Formula & Symmetry & Functional & Density of states within about 0.4 eV of the Fermi level [states/eV per atom] \\
\hline
NOSc$_{2}$ & C2/m & PBEsol & 0.270 \\